We ran MACE-MPA-0 (machine-learned potential) on ZrSc2Ru3P3 (Amm2) (remark: doubtful: the cell and its end members may not have kept one structure) and found that its enthalpy of mixing ΔH_mix from the P-62m end members ScRuP and ZrRuP is -2.479 meV per atom.